Simulation summary

Task: estimate the LAK on r2SCAN geometries result for a Ga atom (bonded to 4 O; 3.65 Å from the defect) at interstitial H (charge +1; as a hydroxyl; nearest metals Ga at 2.3 Å, Zn at 2.3 Å, Ga at 2.7 Å, Ga at 3.0 Å and Ga at 3.6 Å) in amorphous Ga-Zn oxide (Ga:Zn = 5:1) (remark: such values missed their lab check; a learned potential made the glass; the sign means little, as η is near 1).
Answer: quadrupole coupling C_Q of ⁷¹Ga 20.4 MHz

Q: What does LAK on r2SCAN geometries give for a Ga atom (bonded to 5 O; 3.90 Å from the defect) at an O vacancy with one H 2.2 Å away (charge -1; as H on metal; the missing O was bonded to 3 Ga; the metals nearest to the vacant site are Ga at 1.5 Å, Ga at 1.6 Å, Ga at 2.2 Å, In at 3.2 Å and Ga at 3.4 Å) in amorphous In-Ga oxide (In:Ga = 1:5) (remark: such values missed their lab check; a learned potential made the glass; metals trap two of the electrons, and in HSE06 such forms are almost never as stable as charge +1)?
A: The quadrupole coupling C_Q of ⁷¹Ga is -16.7 MHz.